Formula  Symmetry  Case  Method  Remark  E$_{surf}$ [J/m²]
In$_{2}$AlSb$_{3}$(001)  Pmmn, orthorhombic  10.5 Å thick film  HSE06  doubtful: it includes the strain energy of another functional's geometry  0.30